(110) CsIF surface (I4/mmm), 6.2 Å thin film by HSE12 → conduction band minimum below the vacuum level 2.36 eV
(100) ZnNiHf2N surface (P4/nmm), 10.2 Å thin film by HSE06 (remark: doubtful: it includes the strain energy of another functional's geometry) → surface energy 1.63 J/m2